Computed values

According to r2SCAN-D4/SMD//B3LYP-D4, H3PO4-mediated Sc–O bond scission in the Sc2O3 model cluster Sc(OH)F(H2O)-OSc(OH)2(H2O) in water (3 additional explicit waters, etchant concentration 1 mol/L, via initial coordination of the entering group to the metal) (remark: this method missed its lab check; the change with temperature is unreliable; the metal has fewer neighbors than in many solids, so may react far more easily than its film; the metal may hold too few waters; ωB97M-V's barriers on metals are below measured ones; forms with a further bridge, which can be much lower, were left out) has a decadic logarithm of the Eyring–Polanyi rate per bond in s⁻¹ at 80 °C with etchant at 1 mol dm⁻³ of 6.2 and a decadic logarithm of the Eyring–Polanyi rate per bond in s⁻¹ at 160 °C with etchant at 1 mol dm⁻³ of 7.3.
At the DFT-r2SCAN level, the (210) surface of cubic strontia (SrO) (Fm-3m) (16.2 Å thick slab, relaxed (1×1) surface cell, cleaved between planes 1.15 Å apart, both surfaces terminated by Sr and O, O atom 1.21 Å below the topmost atom) (remark: may depend on the slab's thickness) shows an outward relaxation relative to the bulk-terminated position of -0.12 Å, a displacement parallel to the surface from the ideal bulk site of 0.09 Å, a net Bader charge of -1.51 e and a closest O-Sr contact of 2.351 Å.
At the DFT-HSE06 level, the Ga(Al)-V(Al) associate in alpha-aluminium oxide (R-3c) (charge -1, spin 1, about C1 symmetry, nucleus: O with 3 Al at 1.87 to 1.99 Å, 7.0 Å from the atom with the most spin) shows an oxygen-17 hyperfine interaction tensor eigenvalue closest to zero of 35.4 MHz, a ¹⁷O HFC principal value Aii (second largest in magnitude) of 35.5 MHz, a largest-magnitude principal value of the ¹⁷O hyperfine tensor of -150 MHz and a core-polarisation term of the isotropic ¹⁷O HFCC of 51.9 MHz.
According to PBE0-D3(BJ)/SMD//B3LYP-D4, aqueous silicon–hydrogen bond oxidation in the SiH(SiH3)(OH)–H cluster model of Si with peracetic acid as the oxidizing agent (concerted oxidation pathway, an alternative to the lowest one located, 3 additional explicit waters, etchant concentration 1 mol/L) (remark: this method missed its lab check) has a Gibbs energy of activation at 25 °C taken as the largest increase from the reactants or any preceding minimum of 103.0 kJ/mol.
According to DFT-HSE06, Au on B's site in Al7BN8 (Cm) (an ordered alloy) has a zero-phonon line (ZPL) for electron capture at q = -1 of 2.75 eV, a lattice relaxation energy for electron capture by the -1 charge state of 0.72 eV, a ⟨ħω⟩ (e⁻ capture, initial q = -1) of 75 meV, a lower limit of the Huang-Rhys parameter for electron capture at q = -1 of 9.6, a classical nonradiative multiphonon (NMP) barrier for electron capture in charge state -1 of 1.42 eV and a luminescence band maximum for radiative capture of an electron by the defect with charge -1 of 2.03 eV.
According to r2SCAN+rVV10, the band of the symmetric stretch of H bonded to two B (the lower in wavenumber of 2 such; one mode per cell) at the reacting site after the step Si-H* + B2H6 → Si-B2H5* + H2 on (2×1)-reconstructed Si(100) surface with each dimer atom capped by a single H (cell covering 1.2 square nanometres) (remark: not checked against measurements; the product may have lower forms) has an IR intensity per cell with the field normal to the surface of 0.2 km/mol.
At the HSE06 ΔSCF on r2SCAN+rVV10 geometries level, a Cl atom (bonded to Al, and to Ti of the surface; one of 2 alike) of intact adsorbed AlCl3 on bare TiO2 anatase (101) surface (0.86 nm⁻² coverage) (remark: its lab check passed, but had no case like this) shows a Cl 2p3/2 binding energy (referenced to the vacuum level of the adsorbate-free surface, calibrated to one measured line) of 204.53 eV.
According to DFT-HSE06, Y on Hf's site next to interstitial Cu in monoclinic HfO2 (P21/c) (charge -1, spin 1/2, about C1 symmetry, nucleus: Y with 7 O at 2.17 to 2.33 Å, part of the defect, 3.39 Å from the atom with the most spin) (remark: hardly checked against measurements for such a metal; this charge is never the stable one; the isotropic part lacks core polarization) has a ⁸⁹Y hyperfine A-tensor eigenvalue of smallest magnitude of -0.01 MHz, an yttrium-89 principal hyperfine coupling of intermediate magnitude of 0.03 MHz and a ⁸⁹Y hyperfine A-tensor eigenvalue of largest magnitude of -0.17 MHz.
According to DFT-HSE06, the Sb(Ga) defect in gallium(III) phosphide (GaP) (N↑ − N↓ equivalent to 0 μB at q = +2 and 1 μB at q = +1) (remark: from an extrapolated curve; such barriers missed their lab check, and real ones can be far lower) has a classical activation energy for electron capture at charge +2, from the CC diagram of 1.44 eV.
At the DFT-PBEsol level, tetragonal P42/nmc HfO2 with Sr and Ta substituting 6.25% and 12.5% of the cations, respectively (no applied stress, one SQS realization with cell contents Hf26Ta4Sr2O64) (remark: not checked against measurements; the tetragonal cell is distorted, and is tetragonal only on average) shows a pseudocubic short-axis length of 5.085 Å, an intermediate pseudo-cubic cell parameter of 5.110 Å and a longest cell edge in the pseudocubic setting of 5.131 Å.
At the r2SCAN+rVV10 level, an orthorhombic (Pca2_1) HfO2(001) ferroelectric capacitor with Hf-terminated HfN(111) electrodes at zero bias (8 cation layers thick, rock-salt HfN strained to match the film, abrupt interfaces, single domain, polarization referenced to cubic fluorite, layers numbered from the interface the polarization points away from) (remark: not checked against measurements; the electrode is strained by up to 5.8%) shows a LDOS at EF (cation plane 1) of 0.11 per eV per cation, a LDOS at EF (cation plane 2) of 0.0053 per eV per cation, a LDOS at EF (cation plane 3) of 0.00036 per eV per cation, a LDOS at EF (cation plane 4) of 4.7e-05 per eV per cation, a LDOS at EF (cation plane 5) of 0.00010 per eV per cation and a LDOS at EF (cation plane 6) of 0.0014 per eV per cation.
At the DFT-PBEsol level, a single In adatom on Mo(100) (remark: the same calculation in r2SCAN+rVV10 missed its lab check on metal adatoms) shows an adsorption energy relative to the free atom (negative = bound) of -3.998 eV.
At the r2SCAN+rVV10//rev-vdW-DF2 level, the HCOOH* → CHOH* + O* step on the (10-15) facet of Ru precovered with 1.2 DMPD per nm² (1.69 nm² cell, dmpd: 2,4-dimethylpentadienyl) (remark: the same calculation in rev-vdW-DF2 missed its lab check on clean surfaces' barriers; the clean surface was searched harder than the layer; the clean surface's cell may differ in width) shows a coverage-induced shift of the transition-state energy from its clean-surface value, both relative to the gas phase of 0.18 eV.
According to r2SCAN on r2SCAN+rVV10 geometries, intact adsorbed pyrrole on hydroxylated monoclinic ZrO2 (-111) facet with 4.5 μ-OH groups per nm² (0.75 nm⁻² coverage) has a ΔE_vac (adsorbate-covered minus adsorbate-free surface) of -0.03 eV.
According to DFT-r2SCAN, an O atom (bonded to 3 In and 1 Ga; 3.34 Å from the defect) at an O vacancy with one H 2.6 Å away (charge -1; as H on metal; the missing O was bonded to 2 In and 2 Zn; the metals nearest to the vacant site are In at 1.6 Å, In at 1.9 Å, Zn at 2.6 Å, Zn at 2.7 Å and Zn at 2.9 Å) in a-In–Ga–Zn–O with cation ratio In:Ga:Zn = 5:1:6 (remark: such values missed their lab check; a learned potential made the glass; it may ionize in a larger cell; metals trap two of the electrons, and in HSE06 such forms are almost never as stable as charge +1; the sign means little, as η is near 1) has a nuclear quadrupole coupling constant C_Q of ¹⁷O of 2.97 MHz and an asymmetry parameter η of the electric field gradient tensor of 0.90.
According to r2SCAN+rVV10, a shorted capacitor of polar (Pca21) Hf0.5Zr0.5O2 (001) between O-ended RuO2(100) electrodes (8 cation planes thick, ordered alloy, rutile RuO2 strained to fit the film, abrupt single-domain model, polarization counted from cubic fluorite, with 1/2 N added for each outermost cation at its top interface, polarized toward the top interface, at the interface that the polarization points toward) (remark: not checked against measurements; the film reconstructed here) has a number of contacts per unit area between film Zr and electrode Ru atoms of 7.6 per nm², a closest Zr(film)···Ru(electrode) contact of 2.99 Å, an average Zr(film)–Ru(electrode) contact distance of 3.29 Å, a number of contacts per unit area between film Hf and electrode Ru atoms of 7.6 per nm², a closest Hf(film)···Ru(electrode) contact of 3.06 Å and an average Hf(film)–Ru(electrode) contact distance of 3.41 Å.
At the r2SCAN on r2SCAN+rVV10 geometries level, reacted SiMe3(NMe2) (split into C3H9Si (on O) and C3H9N (with CH3 from the slab, with no bond to the surface)) on (101) facet of SiO2 in the α-cristobalite phase capped with 4.9 OCH3 per nm² (0.61 nm⁻² coverage) (remark: other products may be lower) shows a ΔE_vac (adsorbate-covered minus adsorbate-free surface) of 0.02 eV.
At the CCSD(T)//ωB97X-D3(BJ) level, the gas-phase protolysis RuCl2(CO)3 + CH3OH → Ru(CH3O)Cl(CO)3 + HCl (remark: the same calculation in ωB97M-V missed its lab check on transition metals' reaction enthalpies) shows a 298 K reaction enthalpy of 44.6 kJ/mol.
According to LAK on r2SCAN geometries, a Ga atom (bonded to 4 O; 3.26 Å from the defect) at interstitial H (charge -1; as a hydroxyl; nearest metals Ga at 2.3 Å, Ga at 2.6 Å, In at 2.6 Å, Ga at 2.7 Å and In at 2.7 Å) in amorphous In-Ga oxide (In:Ga = 1:1) (remark: such values missed their lab check; a learned potential made the glass; metals trap two of the electrons, and in HSE06 such forms are almost never as stable as charge +1; includes a lasting rearrangement of the glass) has a ⁷¹Ga NMR quadrupolar coupling parameter C_Q of 18.5 MHz.
At the ωB97X-D3(BJ) level, the pre-reaction complex of the gas-phase protonolysis Mo(N(CH3)2)4 + HCOOH → Mo(N(CH3)2)3(HCOO) + HN(CH3)2 (S = 0) shows a distance between the H and N atoms that become bonded in the reaction of 1.66 Å and a H-N Mayer bond order (bond formed by the reaction) of 0.14.
According to r2SCAN ΔSCF on r2SCAN+rVV10 geometries, a surface Co atom (bonded to 9 Co, and to Zn of the adsorbate; level with the adsorbate-free surface's top heavy atom; one of 3 alike) beside reacted ZnMe2 (split into CH3Zn (on Co) and CH3 (on Co)) on pristine cobalt (0001) substrate (1.19 nm⁻² coverage) (remark: its lab check passed, but had no case like this; its calibration, in a metal, may not carry over; other products may be lower; about the mean of a spin-split line) has a Co 2p3/2 core-level binding energy relative to EF (calibrated against one experimental peak) of 778.38 eV.
At the PBEsol + non-self-consistent spin-orbit coupling on rescaled r2SCAN geometries level, a free-standing (100) slab, 3.06 nm thick, of cubic ruthenium monosilicide (RuSi) (Pm-3m) (21 atomic layers, Si-terminated on both sides, T = 300 K, transport along [011]) (remark: not checked against measurements) shows a ballistic conductance per width G/W at -0.2 eV relative to the Fermi level of 20.8 G₀/nm, a ballistic conductance per width G/W at -0.1 eV relative to the Fermi level of 19.6 G₀/nm, a ballistic conductance per width G/W at +0.1 eV relative to the Fermi level of 17.1 G₀/nm and a ballistic conductance per width G/W at +0.2 eV relative to the Fermi level of 16.5 G₀/nm.
At the RPBE//r2SCAN+rVV10 level, the removal of one surface atom as GeF4(g) on rutile-type GeO2(110) slab with 5.6 HF per nm² adsorbed on its originally bare surface (simulation cell with a 1.07 nm² cross-section parallel to the surface) (remark: not checked against measurements; an upper bound; sensitive to the slab's thickness) shows a removal energy at the easiest site found, with any ligands taken from the surface of 1.94 eV.
At the DFT-PBEsol level, the band of the Mo-O stretch of O bonded to Mo (one mode per cell) at the reacting site after the step MoO2Cl* → MoO2* + Cl* (earlier: MoO2Cl2 dissociates at its bond to Cl) on p(2×2) asymmetric-dimer phase of bare Ge(100) (cell covering 1.3 square nanometres) (remark: not checked against measurements; the product may have lower forms; rough, from few k-points) shows an IR intensity per cell summed over both in-plane directions of 960 km/mol.
According to HSE06 (relaxed in HSE06), interstitial O in amorphous In2O3 (at a site where it rests at charge 0 as a peroxide ion, with O bonded to In at 2.16 Å, In at 2.22 Å, and O bonded to In at 2.11 Å, In at 2.33 Å, In at 2.53 Å) (remark: a learned potential made the glass; not checked against measurements, and a related check on crystals missed; the RPA puts such levels lower in energy; one site in one model) has a transition level (0/2−) below Ec of 0.71 eV.
According to rev-vdW-DF2, chlorine loss from adsorbed MoOCl (MoOCl* → MoO* + Cl*) on the Mo/Si-terminated (110) slab of tetragonal MoSi2 has a stretched Mo-Cl bond length in the TS geometry (bond breaking) of 4.53 Å, an abs(ν_imag) at the TS, rigid slab of 62 1/cm, a net Bader charge on the adsorbate in the activated complex of -1.17 e and a ZPE correction to the forward barrier of -0.02 eV.
At the HSE06 on r2SCAN geometries level, an O atom (bonded to 2 In and 2 Zn at 1.88 to 2.22 Å) in a-In–Ga–Zn–O with cation ratio In:Ga:Zn = 3:1:1 (pristine structure from quench run 7) (remark: such values missed their lab check; a learned potential made the glass; the sign means little, as η is near 1) shows a nuclear quadrupole coupling constant C_Q of ¹⁷O of -3.05 MHz.
At the PBEsol ΔSCF on r2SCAN+rVV10 geometries level, a Si atom (in H8NSi3; bonded to 3 H and N) of reacted trisilylamine (split into H8NSi3 (on Cu) and H (on Cu)) on pristine copper (100) substrate (0.99 nm⁻² coverage) (remark: its lab check passed, but had no case like this; other products may be lower) shows a Si 2p3/2 core-level binding energy relative to EF (calibrated against one experimental peak) of 100.97 eV.
At the ωB97X-D3(BJ) level, gaseous Pt(CO)3(CNMe)⁻ (doublet, in loosely held pieces, anion of: tricarbonyl(methyl isocyanide)platinum) shows a Hirshfeld charge of the platinum atom of -0.02 e and a Hirshfeld spin density on Pt of 0.17.
At the r2SCAN+rVV10 level, a short-circuited Mo(110)/Hf0.5Zr0.5O2(001)/Mo(110) capacitor with a polar Pca2_1 film (8-cation-plane ordered-alloy film, bcc Mo electrodes strained to the film's in-plane lattice, abrupt monodomain model, P referenced to cubic fluorite, P pointing up (bottom to top), one H interstitial between cation planes 1 and 2 counted from the bottom, 1 per 79 Å², charge-neutral supercell, layers numbered from the interface P points away from) (remark: not checked against measurements) shows a mean QTAIM charge of the cations in cation plane 7 of 2.66 e and a mean QTAIM charge of the cations in cation plane 8 of 2.26 e.
According to rev-vdW-DF2, the reaction Ni(CH2CHCH2)2* → Ni(CH2CHCH2)* + CH2CHCH2* on Ni-terminated δ-Ni2Si(100) (axes b < a < c) precovered with 4.8 I per nm² (1.05 nm² of surface per periodic cell) (remark: this method missed its lab check on clean surfaces' barriers; the layer rearranges into a higher form than its reference, and a lower one may exist) has an apparent activation barrier, referenced to the gas-phase reactant of -0.76 eV.
According to r2SCAN on r2SCAN+rVV10 geometries, the reaction Si-Si + H2S → Si-SH + H-Si of one molecule with one Si-Si bond in hydrogenated amorphous silicon carbide (SiC:H) with 42% H (modelled as Si40C44H60) (mean over 3 typical bonds) (remark: the same calculation in r2SCAN+rVV10 missed its lab check on reaction energies; the glass is a bond-switching model; many such bonds gave no path) has a product-state energy with the free molecule plus empty glass as the zero of energy (negative = more stable) of 1.25 eV.